First-principles data

| Compound | Case | Theory | Remark | Result |
|---|---|---|---|---|
| hybrid organosilica glass (SiCOH) with CH<sub>2</sub> substituted for one in four bridging oxygens (simulation cell Si<sub>32</sub>C<sub>16</sub>O<sub>48</sub>H<sub>32</sub>) | one NH3 molecule, most stable site in a single supercell, center 2.22 Å from the nearest unperturbed host atom, shortest guest–host distance d(H–H) = 2.28 Å, static | r2SCAN+rVV10 | the glass is a bond-switching model | sum of the net Bader charges of the molecule's atoms 0.02 e; longest intramolecular bond length 1.022 Å; max. atomic displ. (host atoms) 0.23 Å; deformation energy of the glass 0.03 eV |
| a-HfO<sub>2</sub> (6.7 OH/nm²) | reaction Hf(NMe2)4 → HfC8H24N4(H)* (in which the surface's O-H bond parts, with what it took from the surface in brackets; Hf(NMe2)4 = tetrakis(dimethylamido)hafnium), in-plane cell area 1.19 nm² | ωB97M-V//r2SCAN+rVV10 | not checked against measurements; one patch of a glass that a learned potential made | energy of the adsorbed products relative to the separated reactants -3.25 eV |
| I-transfer step from adsorbed ZnI<sub>2</sub> to the Mo(110) surface, ZnI<sub>2</sub>* → ZnI* + I* | - | rev-vdW-DF2 | this method missed its lab check; a bond is so stretched that an adsorbate may be little more than its pieces; the barrier may be far too high, as the path may not begin at the reactant's lowest pose; the path may not begin at the reactant's pose; no saddle, as the path falls straight to the products | energy barrier of the proposed pathway from the adsorbed reactant 0.77 eV |
| germanium-I | Sn<sub>Ge</sub>–Vac<sub>Ge</sub>, M<sub>tot</sub> = 1 μ_B at q = -1, M<sub>tot</sub> = 0 μ_B at q = -2 | HISS | it has rearranged away from the named sites; depends on the cell's size; this method missed its lab check | (−1/−2) defect level above the top of the valence band 0.43 eV; (−1/−2) defect level below the bottom of the conduction band 0.63 eV |